DFT results

formula & space group & theory & remark & ΔE_f [eV per atom] \\
\hline
DyZnPO & R-3m & MACE-MPA-0 (machine-learned potential) & - & -1.97 \\
CdPbSe₂ & R3̄m & SevenNet-0 (machine-learned potential) & - & -0.53 \\
Ni₂ErB₂C & I4/mmm & PET-OMat-S (machine-learned potential) & - & -0.54 \\
B₂AlN₃ & P3m1 & DFT-PBE & doubtful: it includes the strain energy of another functional's geometry & -1.15 \\
BeZnSe2 & P3m1 & DFT-PBEsol & - & -0.69 \\
AlGaIn₄N₆ & Cm & DFT-PBEsol & - & -0.37 \\
Ge₂BiSb₃Se₈ & R3m & rev-vdW-DF2 & - & -0.27 \\
SiGeF₈ & C2/m & PET-MAD-S 1.6+D3(BJ) (machine-learned potential) & - & -2.89 \\